## a-InGaZnO4 (low density, 4.75 g/cc), O atom (bonded to 2 Ga and 1 Zn at 1.86 to 1.99 Å), quenched structure 7, no defects
LAK on r2SCAN geometries results
remark: such values missed their lab check; a learned potential made the glass
electric quadrupole coupling constant C_Q of the O-17 nucleus: 4.66 MHz